First-principles data

Formula, Space group, System, Functional, Result
AsO2 (arsenic dioxide), P42/mnm, -, TPSS, density of states within about 0.2 eV of the Fermi energy 0.312 states/eV per atom
IrS2 (iridium(IV) sulfide), P63/mmc, -, rev-vdW-DF2, density of states within about 0.2 eV of the Fermi energy 0.799 states/eV per atom
DyFeCo4, P-6m2, +1% biaxial strain in the (0001) plane, PBEsol, density of states within about 0.2 eV of the Fermi energy 2.105 states/eV per atom; spin polarization near the Fermi level -80.24 %; largest local magnetic moment (spin contribution) 4.587 μ_B; strain energy E_s 2.113 meV per atom; mean biaxial stress (tension positive) 2.165 GPa
tantalum vanadium nitride (Ta2VN3), P-62m, -, LDA, density of states within about 0.2 eV of the Fermi energy 0.210 states/eV per atom
titanium palladium silicide (TiPdSi2), Pmn21, +2% [100] uniaxial strain, PBEsol, density of states within about 0.2 eV of the Fermi energy 0.448 states/eV per atom
TaWS2Se2, -, two-dimensional crystal, r2SCAN, density of states within about 0.2 eV of the Fermi energy 0.430 states/eV per atom
α-LiBi, -, +2.4% [100] uniaxial strain, LDA, density of states within about 0.2 eV of the Fermi energy 0.315 states/eV per atom; mean magnitude of the group velocity on the Fermi surface 13.38 10⁵ m/s
intermetallic ThFe2, Fd-3m, -, LDA (VWN), density of states within about 0.2 eV of the Fermi energy 1.317 states/eV per atom; spin polarization near the Fermi level -59.92 %; largest local magnetic moment (spin contribution) 1.828 μ_B